Crystal, System, Method, Remark, Thermodynamic transition level ε(0/-2) relative to the 4H-SiC valence band maximum [eV]
an O vacancy near the interface of SiO2 on the polar faces of 4H-SiC, "0.7 Å into the amorphous SiO2 from interface 2, the C face, (000-1), of 4H-SiC against SiO2", TASK, one site in one model; one charge is only metastable; the defect moves or rebonds away from this site; the same calculation in HSE06 missed its lab check, 3.09